- BaNb₄O₆ (space group P4/mmm, tetragonal), Ba-site Sr, 1 of 4 replaced: hybrid DFT (HSE06) D(E) averaged from about 0.4 eV below to about 0.4 eV above E_F 0.163 states/eV per atom